Compound & Symmetry & Case & Functional & Remark & Result \\
\hline
NbRuNiAl & I-4m2 & at 2 GPa & HSE06 & - & volume 13.7 Å³/atom \\
tetragonal Al1 Nb1 Pd2 & P4/mmm & at 8 GPa & HISS & without LO-TO splitting & top optical phonon 333 cm-1 \\
tetragonal Al2 Ni1 Y1 & P4/mmm & - & HSE06 & doubtful: it includes the strain energy of another functional's geometry & energy of mixing from YAl and NiAl in the Pm-3m structure 288.6 meV/atom \\
monoclinic Ge1 Sc2 Se1 & C2/m & - & GGA-PBEsol & - & volume 20.1 Å³/atom \\
Sc3GaN4 & I4/mmm & at 2.5 GPa & GGA-PBEsol & - & lowest optical phonon at the zone centre (negative if imaginary) 115.8 cm⁻¹ \\
Fr2AgBiBr5Cl & I4mm & - & r²SCAN & - & density 5.520 g/cm³; mean distance to the nearest neighbour 3.025 Å; lattice constant a 8.045 Å; lattice constant c 11.13 Å; mean distance from Cl to its 2 nearest neighbours 2.717 Å; mean distance from Br to its 2 nearest neighbours 2.846 Å \\
hexagonal Cl3 K1 V1 & P63/mmc & - & HSE06 & not the ground state; without LO-TO splitting & top optical phonon 333 cm-1 \\
cubic Al1 B3 N4 & P-43m & - & r²SCAN & - & lowest optical phonon at the zone centre (negative if imaginary) 473.0 cm⁻¹; mean lattice thermal conductivity at 300 K 135.3 W/(m K); mean lattice thermal conductivity at 300 K with a single isotope of each element 143.2 W/(m K) \\
In7As2Sb5 & R3m & +1.5% uniaxial strain along [11-20] & GGA-PBEsol & - & volume 32.9 Å³/atom \\
orthorhombic RuB2 & - & -0.5% biaxial strain in the (100) plane & r2SCAN+SOC & - & density of states within about 0.2 eV of the Fermi level 0.197 states/eV per atom; energy relative to the unstrained cell 0.974 meV/atom; mean in-plane stress, positive in tension -3.367 GPa \\
hexagonal Ca1 Ga2 Rh3 & P6/mmm & - & r²SCAN & - & Drude plasma energy (mean over directions) 5.299 eV; Drude plasma energy (in the basal plane) 3.429 eV; Drude plasma energy (along c) 7.793 eV; resistivity times mean free path, ρλ (mean over directions) 12.03 10⁻¹⁶ Ω m²; resistivity times mean free path, ρλ (in the basal plane) 22.92 10⁻¹⁶ Ω m²; resistivity times mean free path, ρλ (along c) 6.168 10⁻¹⁶ Ω m² \\
tetragonal F2 Fe2 O1 Pb2 S2 & I4/mmm & at 2 GPa & r²SCAN & - & change in volume -2.271 % \\
orthorhombic Au1 C2 N3 & Cmcm & -2.4% biaxial strain in the (001) plane & r2SCAN+D3(BJ) & - & energy relative to the unstrained cell 2.151 meV/atom; mean in-plane stress, positive in tension -1.130 GPa \\
tetragonal Al2 B1 Co2 La1 & P4/mmm & - & r²SCAN & - & energy of formation -0.42 eV/atom \\
orthorhombic Al3 As1 In1 P2 Sb1 & Amm2 & at 4.5 GPa & HISS+SOC & - & calculated smallest direct gap 0.883 eV \\
tetragonal Ba1 S5 Sr4 & I4/mmm & - & WC & - & hole mass (harmonic mean over directions) 0.491 m_e \\